## Rb2TlInTe2 (space group Pm, monoclinic)
DFT (PBEsol) results
conduction-band effective mass: 0.48 mₑ

## GeBi2Te4 (space group R-3m, rhombohedral), -1% uniaxial strain along [0001]
rVV10 results
E_strained − E_unstrained: 0.358 meV/atom
uniaxial stress σ (positive in tension): -0.361 GPa

## Ta3N2S (space group P6_3/mmc, hexagonal)
MACE-MPA-0 (machine-learned potential) results
average volume per atom: 12.2 A^3/atom

## indium sesquioxide (In2O3) (space group P6_3/mmc, hexagonal), at 2 GPa
LC-ωPBE+SOC results
calculated min. direct gap: 8.250 eV
expt.: In2O3 (Ia-3): optical gap 3.75 eV (undoped)

## BaPdP (space group P6_3/mmc, hexagonal)
PET-MAD-S 1.6 (machine-learned potential) results
K0: 70 GPa

## Ta3C2 (space group R-3c, rhombohedral)
DFT (PBEsol) results
E_f: -0.65 eV/atom

## K4Na3LiS2Se2 (space group Fmm2, orthorhombic)
DFT (PBEsol) results
conduction-band effective mass: 0.27 mₑ

## Mo2CoPt5 (space group Amm2)
DFT (PBEsol) results
average DOS within approximately ±0.4 eV of the Fermi level: 0.950 states/eV per atom
spin polarization around the Fermi energy: -15.14 %
Hill shear modulus: 107.0 GPa
Young's modulus (Voigt–Reuss–Hill average): 285.6 GPa
highest Gamma-point phonon wavenumber of the calculated cell: 218.8 cm-1
largest local magnetic moment (spin contribution): 0.897 Bohr magnetons